Density: calculated and measured

### Sn(SeO3)2 (Pa-3)
| source | value | notes |
|---|---|---|
| DFT (r2SCAN) | 4.44 g/cm³ | calculated |
| DFT (PBE) | 4.23 g/cm³ | calculated |
| r²SCAN+rVV10 | 4.57 g/cm³ | calculated |
| expt. | 4.534 g/cm³ | α, cubic, single crystal, calculated from X-ray cell |

### SrSi2 (P4332)
| source | value | notes |
|---|---|---|
| DFT (PBEsol) | 3.49 g/cm³ | calculated |
| DFT (PBE) | 3.38 g/cm³ | calculated |
| DFT (r2SCAN) | 3.41 g/cm³ | calculated |
| r²SCAN+rVV10 | 3.44 g/cm³ | calculated |
| expt. | 3.35 g/cm³ | cubic |
| expt. | 3.401 g/cm³ | X-ray |

### Ni2SiO4 olivine
| source | value | notes |
|---|---|---|
| r²SCAN+U+rVV10 | 4.94 g/cm³ | calculated |
| DFT (r2SCAN) | 4.95 g/cm³ | calculated |
| r²SCAN+U | 4.89 g/cm³ | calculated |
| hybrid DFT (HSE06) | 4.9 g/cm³ | calculated |
| expt. | 4.917 g/cm³ | olivine, X-ray density |
| expt. | 4.914 g/cm³ | olivine, X-ray density |
| expt. | 4.923 g/cm³ | olivine, 298 K, X-ray |
| expt. | 4.921 g/cm³ | olivine, X-ray cell |

### Zr3Zn2 (P42/mnm)
| source | value | notes |
|---|---|---|
| DFT (r2SCAN) | 6.85 g/cm³ | calculated |
| DFT (PBE) | 6.83 g/cm³ | calculated |
| expt. | 6.6 g/cm³ | single crystal |
| expt. | 6.62 g/cm³ | single crystal, X-ray density |

### monoclinic MnGa2S4
| source | value | notes |
|---|---|---|
| DFT (r2SCAN) | 3.65 g/cm³ | calculated |
| expt. | 3.6 g/cm³ | α, X-ray density |

### monoclinic As2Se3 (P21/c)
| source | value | notes |
|---|---|---|
| r²SCAN+D4 | 4.83 g/cm³ | calculated |
| r²SCAN+rVV10 | 4.91 g/cm³ | calculated |
| r²SCAN+D3(BJ) | 4.908 g/cm³ | calculated |
| DFT (r2SCAN) | 4.55 g/cm³ | calculated |
| expt. | 4.85 g/cm³ | monoclinic, single crystal, 293 K |

### GdCl3·6H2O (P2/c)
| source | value | notes |
|---|---|---|
| r²SCAN+rVV10 | 2.58 g/cm³ | calculated |
| expt. | 2.424 g/cm³ | 273 K |
| expt. | 2.42 g/cm³ | - |
| expt. | 2.468 g/cm³ | Berman torsion balance |

### K2ZrSi2O7 (P21/c)
| source | value | notes |
|---|---|---|
| DFT (r2SCAN) | 3.32 g/cm³ | calculated |
| expt. | 3.28 g/cm³ | monoclinic, single crystal, X-ray density, X-ray diffraction |